First-principles data

1. tetragonal CrCoN2 (space group P-4m2): DFT (PBEsol) crystal density 6.03 g/cm³, decomposition energy ΔEd (compound minus competing phases) 79 meV/atom, DOS(EF) 0.71 per eV per atom